Simulation summary

At the r2SCAN level, Pb2InTaO6 (space group I4/m) shows a mean electron effective mass of 0.32 m_e.